r2SCAN gives Ba₂AgIrS₄ (barium silver iridium sulfide) (space group C2/m) (m/n superlattice, m = 1, n = 1) an average distance between Ir and its 4 nearest neighbours of 2.354 Å and an average distance between Ag and its 4 nearest neighbours of 2.525 Å.